[LDA] AgYSSe [R3m] (remark: without LO-TO splitting): highest-frequency Γ mode without LO–TO splitting = 248 cm-1
[PBEsol] AgCu2PS4 [Pmn21], (001) biaxial strain, ε = -0.8% (remark: without LO-TO splitting): highest-frequency Γ mode without LO–TO splitting = 499 cm-1
[PBEsol] LiCu2Si [Fm-3m], at 20 GPa (remark: without LO-TO splitting): highest-frequency Γ mode without LO–TO splitting = 529 cm-1
[HSE06] CaWO4 [I41/a], under uniaxial strain of +1.5% in the [001] direction (remark: without LO-TO splitting): highest-frequency Γ mode without LO–TO splitting = 948 cm-1; vs observed: unstrained CaWO4 (scheelite, I41/a): highest zone-centre phonon 912 cm⁻¹ (single crystal, Raman, Ag mode)